First-principles data

Task: estimate the r2SCAN meta-GGA result for Cl at a vacancy trap on the Si sublattice of MoSi2 (No. 139) (Cl coordinated by 5 Mo and 9 Si).
Answer: nearest Cl–Mo separation 2.47 angstrom, nearest Cl–Si separation 2.68 angstrom and distance from Cl to the nearest ideal Si lattice site (vacant) 0.13 angstrom